Computed values

monoclinic Sc6As2PSb2Bi (space group #12) by LDA (VWN) (remark: doubtful: it includes the strain energy of another functional's geometry) => mixing enthalpy with respect to C2/m Sc6As3Sb2Bi and C2/m Sc6P3Sb2Bi 0.630 meV per atom